Formula	Space group	System	Method	Result
RuHfSr₂O₆	I4/m	F(O) defect (6-fold site), 4.17% F-doped	LDA	lattice constant a 5.565 Å; lattice constant c 8.005 Å; mean distance from the doped site to its 2 nearest neighbours 2.091 Å; change in volume per atom 0.555 %
ZnHgS₂	Cm	Al(Hg) defect (site 2 of 3), 11.1% Al-doped	PBE	lattice constant a 13.39 Å; lattice constant b 4.008 Å; lattice constant c 11.47 Å; mean distance from the doped site to its 4 nearest neighbours 2.300 Å; change in volume per atom -0.720 %